Compound	System	Functional	Ga-As distance (bond to the leaving group) [Å]	Magnitude of the imaginary frequency [cm-1]
the third transition state in the aqueous cleavage of the Ga-As bond of Ga(OH)2(H2O)-AsH2 (a cluster model of GaAs) by H3PO4	1 further explicit water, etchant at 1 mol/L, a path on which the metal first binds the new group; at this point: Ga-As breaks	B3LYP-D4/C-PCM	3.036	48